cubic Rb2KCrF6 (space group Fm-3m, no. 225) was studied in r²SCAN, where its largest spin moment on one atom equals 2.844 μB. rock salt ScN (in the HfN lattice) was studied in PET-MAD-S 1.6 (machine-learned potential), where its shear modulus (Hill average) equals 154.9 GPa, its Young's modulus (Hill average) equals 356.6 GPa, its elastic constant C11 equals 354.7 GPa, its elastic constant C12 equals 78.16 GPa, its elastic constant C44 equals 167.1 GPa and its Poisson's ratio (Hill average) equals 0.151. Within r²SCAN, rhombohedral Cr6OsO12 (space group R-3, no. 148) is found to have a net magnetic moment of 0.95 μB/atom. Within PBEsol, Ni2SO (space group P4/mmm) (remark: doubtful) is found to have a formation energy of -0.29 eV/atom.